Crystal, Space group, Functional, Stiffness matrix element C33 [GPa], Stiffness matrix element C44 [GPa], Poisson's ratio (Voigt–Reuss–Hill average), Polycrystalline longitudinal sound velocity [km s⁻¹], Transverse acoustic velocity v_T in polycrystalline form [km s⁻¹], θ_D from the mean sound velocity [K]
NaICl6, R-3, PBEsol, 22.54, 6.26, 0.298, 2.642, 1.418, 156.3